DFT results

## TaC in Fm-3m, #225, bound I–vacancy pair, with the vacancy on the C site,, I next to 6 Ta and 12 C
PBEsol on rescaled r²SCAN geometries results
remark: not checked against measurements; the small cell strains the interstitial, raising its energy; the small cell strains the trapped impurity, raising its energy
binding energy of interstitial I to the vacancy (positive if they attract, without zero-point energy): 5.35 eV
binding energy of interstitial I to the vacancy (positive if they attract, with zero-point energy from r2SCAN): 5.35 eV